Computed values

crystal & symmetry & system & theory & remark & result \\
\hline
Mg$_2$ZnCdTe$_4$ & No. 6 & under biaxial strain of -1.2% in the (001) plane & r²SCAN & - & lowest optical phonon at the zone centre (negative if imaginary) 32.23 cm⁻¹; mean electronic relative permittivity 6.103; long-wavelength refractive index (mean over directions) 2.470 \\
Al$_4$NSb$_3$ & No. 121 & uniaxial strain ∥ [110]: +1.5% & r2SCAN+SOC & - & energy relative to the unstrained cell 1.698 meV/atom; uniaxial stress, positive in tension 1.564 GPa \\
PbCd$_3$Se$_3$Te & No. 25 & under biaxial strain of +1.5% in the (010) plane & r2SCAN+rVV10 & - & energy relative to the unstrained cell 2.102 meV/atom; mean in-plane stress, positive in tension 0.709 GPa \\
Al$_2$Ga$_2$SnAs$_2$Se & No. 5 & - & PBEsol & - & calculated band gap 0.63 eV \\
NaSrIrH$_6$ & No. 216 & - & mBEEF & - & calculated band gap 3.91 eV \\
TiNbRu$_3$Ga & No. 38 & uniaxial strain ∥ [001]: -1.5% & r²SCAN & without LO-TO splitting & highest zone-center phonon 289 cm⁻¹ \\
La4PSbBi2 & P2/m & - & PET-MAD-S 1.6 (machine-learned potential) & - & bulk modulus 47 GPa \\
Hf$_3$TiN$_4$ & No. 25 & - & r²SCAN & - & density of states within about 0.2 eV of the Fermi level 0.287 states/eV per atom \\
Sb & C2/m & - & r2SCAN+D3(BJ) & - & mean distance from the Sb site to its 3 nearest neighbours 2.912 Å \\
Ga3AlN2P2 & P3m1 & on the lattice of Ga3AlN2As2 & r²SCAN & without LO-TO splitting & highest zone-center phonon 581 cm⁻¹ \\
InGa$_4$P$_5$ & No. 44 & - & LDA & doubtful: it includes the strain energy of another functional's geometry & formation energy -0.36 eV per atom \\
Ba$_2$LaNbO$_6$ & No. 148 & - & r²SCAN & - & lowest optical phonon at the zone centre (negative if imaginary) 29.54 cm⁻¹; mean electronic relative permittivity 4.487; long-wavelength refractive index (mean over directions) 2.118; birefringence (extraordinary less ordinary index) -0.025 \\
MgI2 & P63mc & - & rev-vdW-DF2 & without LO-TO splitting & highest zone-center phonon 285 cm⁻¹ \\
TiWTaC$_3$ & No. 44 & - & SevenNet-l3i5 (machine-learned potential) & - & shear modulus (Hill average) 132.4 GPa; Young's modulus (Hill average) 347.4 GPa; Poisson's ratio (Hill average) 0.312; longitudinal speed of sound in a polycrystal 6.456 km/s; transverse speed of sound in a polycrystal 3.376 km/s; elastic Debye temperature 510.4 K \\
PuCl3 & P63/m & +4.5% biaxial strain in the (0001) plane & HSE06 & - & magnetic moment 1.25 μB per atom \\
Ti$_3$TaAl$_4$ & No. 12 & - & PET-OMAD-S (machine-learned potential) & - & lowest optical phonon at the zone centre (negative if imaginary) 120.8 cm⁻¹ \\